{"compound": "Ca5Au4Ge", "space_group": "P4/mmm", "system": "(101) surface, 10.4 Å film", "method": "HSEsol", "remark": "doubtful: it includes the strain energy of another functional's geometry", "surface formation energy [J/m²]": 0.94}
{"compound": "monoclinic B1 H1 O4 Zn2", "space_group": "#4", "system": "substitutional copper on the zinc site (site 2 of 2), 1-in-8 replacement", "method": "LDA", "calculated HOMO-LUMO energy gap ΔEHL [eV]": 0.196}